DFT results

Q: What does GAM give for monoclinic CaFeOSe (P2_1)?
A: The net magnetic moment is 0.00 μB per atom.

Task: estimate the r2SCAN+D3(BJ) result for monoclinic Pd3TaTeSe7 (Pm).
Answer: lattice constant a 5.570 Å, lattice constant b 3.646 Å, lattice constant c 12.88 Å, density 7.508 g/cm³, mean distance to the nearest neighbour 2.517 Å and β of the conventional cell 93.74 °